When interstitial nickel (Ni_i) diffusion in TiSi2 (space group Cmcm) (setting with a shortest and b longest) is calculated with r²SCAN, the net atomic charge of Ni from Bader analysis, lowest-energy state is -1.84 e, the m_Ni, lowest-energy state is 0 μ_B, the ground-state relaxation volume is 13.8 Å3 and the nearest nickel-silicon separation in the lowest-energy state is 2.12 Å.

We ran r2SCAN on r2SCAN+rVV10 geometries on a surface Ni atom (bonded to 6 Si, and to Ru of the adsorbate; 1.3 Å below the adsorbate-free surface's top heavy atom) beside intact adsorbed RuCp2 on bare NiSi(010), in the setting Pnma, whose b is the shortest axis (coverage 0.89 per nm²) (remark: the thin slab distorts; the surface is metastable, as it has a lower form; partly dissociated, with a bond stretched by over 18%) and found that its Bader charge on Ni in the ground state is -0.43 e and its Bader charge on core-ionised Ni, counting the hole's positive charge is -0.04 e.